First-principles data

Task: estimate the transition-state theory on r2SCAN+rVV10 result for the reaction O-H* + HfI4 → O-HfI3* + HI at a full inhibitor layer of acetic acid (bound by AcOH + OH* → C2H3O2* + H2O; 3.4 per nm²) on amorphous SiO<sub>2</sub> with 4.1 OH/nm² (A = 1.45 nm², P = 10 Pa) (remark: not checked against measurements; a higher saddle may lie on the way; an unconfirmed saddle; one patch of a glass that a learned potential made; the slab has a lower form; with estimated vibrations).
Answer: Arrhenius activation energy of the reaction from the adsorbed state (250 °C) 0.73 eV, log10 of the prefactor of the reaction from the adsorbed state in s⁻¹ (250 °C) 13.1, log10 of the rate constant of the reaction from the adsorbed state in s⁻¹ (250 °C) 6.1, log10 of the reverse rate constant in s⁻¹ (250 °C) 9.2 and log10 of the reaction probability per collision (250 °C) 0.0

Task: estimate the LAK on r2SCAN geometries result for a Ga atom (bonded to 4 O; 3.23 Å from the defect) at interstitial H (charge -1; as a hydroxyl; nearest metals In at 2.5 Å, Ga at 2.5 Å, Ga at 2.6 Å, Zn at 2.6 Å and In at 3.1 Å) in low-density amorphous InGaZnO<sub>4</sub> (5.53 g/cm³) (remark: such values missed their lab check; a learned potential made the glass; metals trap two of the electrons, and in HSE06 such forms are almost never as stable as charge +1; includes a lasting rearrangement of the glass).
Answer: quadrupole coupling C_Q of ⁷¹Ga 10.1 MHz

Q: What does r²SCAN give for an interstitial O2 molecule in amorphous In-Ga-Zn oxide (In:Ga:Zn = 2:3:1) (at a site beside a void where it rests at charge 0 as a triplet O2 molecule, with O bonded to no metal, and O bonded to no metal, Fermi level at the conduction band minimum, against O2 gas) (remark: a learned potential made the glass; not checked against measurements, and a related check on crystals missed; without dispersion; one site in one model; includes a lasting rearrangement of the glass)?
A: The formation energy (charge -1) is 0.27 eV.

Q: What does PBE0-D3(BJ)//ωB97X-D3(BJ) give for gas-phase ligand exchange between TaCl<sub>5</sub> and SiH(CH<sub>3</sub>)<sub>3</sub> to form TaHCl<sub>4</sub> and SiCl(CH<sub>3</sub>)<sub>3</sub> (remark: not checked against measurements)?
A: The reaction enthalpy at 298 K is 6.3 kJ/mol.

Task: estimate the r2SCAN ΔSCF on r2SCAN+rVV10 geometries result for a surface Mo atom (bonded to 10 Mo, and to O of the adsorbate; 0.1 Å above the adsorbate-free surface's top heavy atom; one of 2 alike) beside intact adsorbed EtOH on uncovered (110) face of molybdenum (coverage = 0.89/nm2).
Answer: core-level Mo 3d5/2 binding energy (from the Fermi level, calibrated to one measured line) 227.81 eV, core-level Mo 3d5/2 binding-energy shift (relative to the substrate's own line) -0.09 eV, initial-state part of the Mo 3d5/2 shift (relative to the substrate's own line) 0.05 eV and final-state (screening) part of the Mo 3d5/2 shift (relative to the substrate's own line) -0.14 eV

Task: estimate the PBEsol + defect scattering theory result for orthorhombic CaSi (Cmcm) (remark: not checked against measurements; this defect holds the excess only below a site fraction of about 7e-10 at 400 °C).
Answer: residual resistivity per at.% of excess Si (dilute limit, with Ca vacancy as the compensating defect) 55.4 μΩ cm

Q: What does r2SCAN+rVV10 give for benzene adsorbed on Si(100)-(2×1), with one Cl on each dimer atom (0.85 intact molecules per nm²)?
A: The deformation energy of the surface is 0.00 eV, the deformation energy of the adsorbate is 0.00 eV, the interaction energy of the deformed adsorbate and surface is -0.29 eV and the nonlocal dispersion term of the adsorption energy is -0.20 eV.

Q: What does optB88-vdW//r2SCAN+rVV10 give for the reaction [C2H3O2]* + RuCp2 → C5H5* + [C2H3O2]Ru(C5H5) (RuCp2 = bis(cyclopentadienyl)ruthenium) at a full inhibitor layer of acetic acid (bound by AcOH + NH2* → C2H3O2* + NH3; 4.3 per nm²), less one molecule per cell, on amorphous Si3N4 with 4.3 NH2 and 4.3 NH per nm² (1.16 nm² cell) (remark: not checked against measurements; from a constrained structure, not a true saddle; its edge-sharing tetrahedra may be unusually reactive; one patch of a glass that a learned potential made; the slab has a lower form)?
A: The transition-state energy (relative to the separated reactants) is 3.76 eV and the activation barrier (from the adsorbed state) is 4.72 eV.

Q: What does r2SCAN+rVV10 give for a substrate-free ZrO<sub>2</sub> film 5 cation layers thick, cut parallel to the (101) plane of the tetragonal P42/nmc crystal (orientation given for a 3.6 × 3.6 × 5.2 Å bulk cell, each surface carrying 4 adsorbed HF per 45 Å²) (remark: not checked against measurements)?
A: The spacing between cation layers 1 and 2 (counted from the surface, mean of both faces) is 2.969 Å and the spacing between cation layers 2 and 3 (counted from the surface, mean of both faces) is 2.970 Å.

Task: estimate the transition-state theory on r2SCAN+rVV10 result for the reaction Hf(NMe2)4 → C8H23HfN4* + H* (by C-H scission; Hf(NMe2)4 = tetrakis(dimethylamido)hafnium) at a full inhibitor layer of butanal (bound by butanal → C4H7O* + ½ H2; 3.8 per nm²), less one molecule per cell, on bare Ru(0001) (1.57 nm² cell, gas at 10 Pa) (remark: not checked against measurements; with estimated vibrations).
Answer: Arrhenius activation energy of the reaction from the adsorbed state (250 °C) 0.77 eV, log10 of the prefactor of the reaction from the adsorbed state in s⁻¹ (250 °C) 13.1, log10 of the rate constant of the reaction from the adsorbed state in s⁻¹ (250 °C) 5.7, log10 of the reverse rate constant in s⁻¹ (250 °C) 6.8 and log10 of the reaction probability per collision (250 °C) -5.9

Task: estimate the B3LYP-D4/C-PCM result for Zr–O bond cleavage in Zr(OH)<sub>3</sub>-OZr(OH)<sub>3</sub> (a cluster model of ZrO<sub>2</sub>) by H<sub>2</sub>SO<sub>4</sub> in aqueous solution (3 additional explicit water molecules, 1 M preassociated etchant, incoming ligand binds to the metal first) (remark: this method missed its lab check; the metal has fewer neighbors than in many solids, so may react far more easily than its film; the metal may hold too few waters; ωB97M-V's barriers on metals are below measured ones; forms with a further bridge, which can be much lower, were left out).
Answer: Gibbs energy rise at 25 °C (between the two points that set ωB97M-V's barrier) 49.8 kJ/mol

Task: estimate the HSE06 on r2SCAN+rVV10 geometries result for Pca2₁ ZrO<sub>2</sub> with 3.12% Sr on cation sites, compensated by vacancies on 1.56% of O sites ((111)-oriented film at -2% epitaxial strain, biaxial, one Zr<sub>31</sub>SrO<sub>63</sub> special quasirandom structure, uniform switching through the Pbcm phase, oxygen ions passing through the cation planes) (remark: not checked against measurements).
Answer: switching barrier 144.1 meV per formula unit